Computed values

amorphous InGaZnO4, O atom (neighbours Ga at 1.89 Å (which has 4 O), Zn at 1.93 Å (4 O), In at 2.02 Å (4 O); 3.0 Å from the defect) at an O vacancy with one H 4.1 Å away (charge 0; as H on metal; the missing O was bonded to 2 In, 1 Ga and 1 Zn; the metals nearest to the vacant site are In at 1.9 Å, In at 2.1 Å, Zn at 2.2 Å, Ga at 3.3 Å and Ga at 3.4 Å) by LAK on r2SCAN geometries (remark: not checked against measurements; a learned potential made the glass; it may ionize in a larger cell; this form is never the stable one in HSE06) => isotropic ¹⁷O hyperfine constant a_iso -40.0 MHz, smallest-magnitude principal value of the ¹⁷O hyperfine tensor -29.4 MHz, ¹⁷O hyperfine coupling Ayy (intermediate-magnitude principal value) -29.6 MHz, ¹⁷O HFC tensor principal value of greatest magnitude -60.8 MHz
O vacancy near the interface of SiO2 on relaxed Si0.75Ge0.25(001), 3.1 Å into the amorphous SiO2 from interface 1, at a site bonded to 2 Si by HSE06 (remark: one site in one model; one charge is only metastable; this method missed its lab check; includes rebonding) => offset ΔQ of the potential energy minima in the configuration coordinate diagram, +1/0 12.7 amu^½ Å
the gas-phase ligand exchange Hf(C2H5)F3 + Zn(C2H5)2 → Hf(C2H5)2F2 + Zn(C2H5)F by collision-limit rate theory on r2SCAN-D4//ωB97X-D3(BJ) (remark: not checked against measurements; no saddle was found, and the real rate may be far lower) => upper bound on log10(k∞/cm³ molecule⁻¹ s⁻¹) at 100 °C -25.5, upper bound on log10(k∞/cm³ molecule⁻¹ s⁻¹) at 200 °C -22.1, upper bound on log10(k∞/cm³ molecule⁻¹ s⁻¹) at 300 °C -19.9, upper bound on log10(k∞/cm³ molecule⁻¹ s⁻¹) at 400 °C -18.3
reaction Ru(CH2CHCH2)2(cod)* → Ru(CH2CHCH2)2* + cod* on Ru(0001) precovered with 7.5 NH per nm², 1.59 nm² cell, cod: 1,5-cyclooctadiene by harmonic transition-state theory on optB88-vdW//rev-vdW-DF2 (remark: the same calculation in rev-vdW-DF2 missed its lab check on clean surfaces' barriers; the layer has a lower arrangement that the search missed; may be too fast, as any rise to the separated fragments isn't counted) => base-10 logarithm of the forward reaction rate constant in s⁻¹ at 200 °C -7.7, base-10 logarithm of the forward reaction rate constant in s⁻¹ at 300 °C -3.5, base-10 logarithm of the forward reaction rate constant in s⁻¹ at 400 °C -0.5, base-10 logarithm of the reaction probability per incident gas molecule at 300 °C, if not blocked by the layer -11.8
interfacial Al at coincident W(001)/TiN(001), one solute atom per 0.80 nm², matched at 8:9 surface cells, rotated by 45°, TiN strained by -0.2% and -0.2% by RPBE (remark: not checked against measurements; an idealized interface, with no sites tried inside the TiN) => segregation energy at the preferred site with respect to the substitutional position in bulk W (negative = exothermic) -1.00 eV
Al7BN8 (space group Cm), Bi substitutional on Al, an ordered alloy, on the 4b site with 4 N neighbours at a mean 1.88 Å by G0W0 from r2SCAN + r2SCAN relaxation energies (remark: spin-orbit coupling matters here, and is left out; a charge may not be stable; the host's gap may be too narrow; not converged with the cell's size; not checked against measurements) => (0/−) thermodynamic transition level above the valence band edge 4.83 eV
amorphous 2:3:1 indium-gallium-zinc oxide, Ga atom (bonded to 5 O at 1.85 to 1.99 Å), defect-free, quenched sample 4 by r2SCAN with semicore states (remark: such values missed their lab check; a learned potential made the glass; the sign means little, as η is near 1) => C_Q(⁷¹Ga) -8.1 MHz
gas-phase ion-pair formation e⁻ + MgPhCl → MgPh⁺ + Cl⁻ + e⁻ by B2GP-PLYP-D3(BJ)//ωB97X-D3(BJ) (remark: not checked against measurements) => Eth (thermochemical, 0 K) 7.82 eV
amorphous Ga2O3, Ga atom (bonded to 5 O; 2.59 Å from the defect) at interstitial H (charge -1; as a hydroxyl; nearest metals Ga at 2.4 Å, Ga at 2.4 Å, Ga at 2.6 Å, Ga at 2.6 Å and Ga at 2.6 Å) by r²SCAN (remark: such values missed their lab check; a learned potential made the glass; metals trap two of the electrons; includes a lasting rearrangement of the glass) => C_Q(⁷¹Ga) 14.7 MHz, EFG asymmetry parameter η 0.77
amorphous In-Ga-Zn oxide (In:Ga:Zn = 1:4:1), O atom (bonded to 1 In and 2 Ga; 2.53 Å from the defect) at an O vacancy (charge +2; the missing O was bonded to 2 Ga and 1 Zn; nearest metals Ga at 1.6 Å, Ga at 2.4 Å, Zn at 2.7 Å, Ga at 3.0 Å and Ga at 3.5 Å) by r²SCAN (remark: not checked against measurements; a learned potential made the glass; includes a lasting rearrangement of the glass; without the cell's charged background, about 0.2 eV higher per unit of positive charge; with the core hole its sign may differ) => initial-state oxygen 1s core-electron binding energy minus its mean value in the film without defects 0.35 eV, defect-induced initial-state shift in the O 1s binding energy of the same atom 0.55 eV
amorphous 3:2:1 indium-gallium-zinc oxide, O atom (bonded to 1 In and 2 Ga; 3.93 Å from the defect) at an O vacancy (charge +2; the missing O was bonded to 1 In and 2 Ga; nearest metals In at 1.9 Å, Ga at 2.2 Å, Ga at 2.7 Å, Ga at 3.4 Å and Ga at 3.5 Å) by HSE06 on r2SCAN geometries (remark: such values missed their lab check; a learned potential made the glass; includes a lasting rearrangement of the glass) => oxygen-17 quadrupolar coupling C_Q 4.23 MHz
aqueous TaO(OH)2-OTaO(OH)2 + H3PO4 reaction (Ta–O cleavage, Ta2O5 cluster model), 1 further explicit water, etchant at 1 mol/L, an alternative to the lowest path found, a path on which the metal first binds the new group by PBE0-D3(BJ)/SMD//B3LYP-D4 (remark: this method missed its lab check; the metal has fewer neighbors than in many solids, so may react far more easily than its film; the metal may hold too few waters; ωB97M-V's barriers on metals are below measured ones; forms with a further bridge, which can be much lower, were left out) => ΔG‡ at 25 °C (maximum rise in G from the reactants or any prior minimum) 60.8 kJ mol⁻¹
amorphous SiO2 surface bearing 4.1 OH per square nanometer, etch step (*O)2SiF2 + ClF3(g) → (*O)SiF3 + *OClF2 (ClF3 breaking the Si-O back bond; once the site has reacted with 1 HF), at the Si that starts bonded to F at 1.57, F at 1.58, O at 1.60 and O at 1.61 Å, whose 1.61 Å bond breaks, 1.45 nm² cell by transition-state theory on rev-vdW-DF2//r2SCAN+rVV10 (remark: r2SCAN+rVV10 missed its lab check on barriers; a higher saddle may lie on the way; a lower path may exist; one patch of a glass that a learned potential made; one site of one small amorphous model; the surface is metastable, as it has a lower form) => log10 of the elementary-step rate per free surface site in s⁻¹ from the gas at p = 1 Torr and T = 25 °C 0.2, log10 of the elementary-step rate per free surface site in s⁻¹ from the gas at p = 1 Torr and T = 250 °C 0.2, log10 of the elementary-step rate per free surface site in s⁻¹ from the gas at p = 1 Torr and T = 600 °C 0.4, log10 of the rate constant in s⁻¹ for reaction from the adsorbed state at 25 °C 1.1, log10 of the rate constant in s⁻¹ for reaction from the adsorbed state at 250 °C 5.7, log10 of the rate constant in s⁻¹ for reaction from the adsorbed state at 600 °C 8.1
a-In-Zn-O (cation ratio In:Zn = 1:2), O atom (bonded to 3 Zn; 3.33 Å from the defect) at an O vacancy holding one H (charge -1; as H on metal; the missing O was bonded to 3 In and 1 Zn; nearest metals In at 2.2 Å, In at 2.2 Å, Zn at 2.3 Å, In at 2.3 Å and In at 3.1 Å) by r²SCAN (remark: not checked against measurements; a learned potential made the glass; it may ionize in a larger cell; metals trap two of the electrons, and in HSE06 such forms are almost never as stable as charge +1; without the cell's charged background, about 0.2 eV higher per unit of positive charge; with the core hole its sign may differ) => initial-state oxygen 1s core-electron binding energy minus its mean value in the film without defects -0.41 eV, defect-induced initial-state shift in the O 1s binding energy of the same atom 0.17 eV
wurtzite GaN (space group P63mc), Na on Ga's site, charge +1, C3v symmetry, local vibrational mode: the highest of 3, 2-fold degenerate, in a phonon gap by RPBE at r2SCAN's lattice (remark: its lab check passed, but had no case like this; the ground state's spin is unsure) => ω_harm 483 cm⁻¹
3C-SiC (space group F-43m), interstitial N, charge +1, 2 unpaired electrons, no free-carrier scattering, 1e20 defects/cm³, 300 K, relaxation-time approximation by PBEsol (partly with r2SCAN force constants) + T-matrix and Boltzmann transport (remark: the same calculation in r2SCAN missed its lab check on dopants that give free carriers; the defect's scattering is probably a little low; leaves out scattering by the defect's spin or reorientation; may not be converged in the phonon mesh; from a small supercell, whose images affect the defect strongly) => 50% accumulation frequency of the lattice thermal conductivity 2.9 THz, phonon mean free path at 50% cumulative thermal conductivity 860 nm